Computed values

| crystal | symmetry | functional | absorption of a small sphere in water (400 to 700 nm) [μm²/μm³] | absorption of a small sphere in water (700 to 1350 nm) [μm²/μm³] |
|---|---|---|---|---|
| GaGeSb | R-3m | r2SCAN+rVV10 | 5.5 | 1.1 |